r2SCAN run on tetragonal NiYSiN (space group P4/nmm) finished: volume-normalized absorption cross section of a small nanosphere in water (400–700 nm) = 13 μm²/μm³, volume-normalized absorption cross section of a small nanosphere in water (700–1350 nm) = 15 μm²/μm³
r2SCAN run on Y2ScRu3 (space group Cmmm) finished: volume-normalized absorption cross section of a small nanosphere in water (400–700 nm) = 18 μm²/μm³, volume-normalized absorption cross section of a small nanosphere in water (700–1350 nm) = 9.0 μm²/μm³
r2SCAN run on cubic ZnAuNi6N2 (space group Fm-3m) finished: volume-normalized absorption cross section of a small nanosphere in water (400–700 nm) = 16 μm²/μm³, volume-normalized absorption cross section of a small nanosphere in water (700–1350 nm) = 10 μm²/μm³
r2SCAN run on tetragonal Ir2WTi3 (space group P4/mmm) finished: volume-normalized absorption cross section of a small nanosphere in water (400–700 nm) = 11 μm²/μm³, volume-normalized absorption cross section of a small nanosphere in water (700–1350 nm) = 3.1 μm²/μm³